[B2GP-PLYP-D3(BJ)//ωB97X-D3(BJ)] gaseous Ta(NtBu)Br, name: bromo(tert-butylimido)tantalum (remark: not checked against measurements): vertical detachment energy (VDE) of the anion = 1.90 eV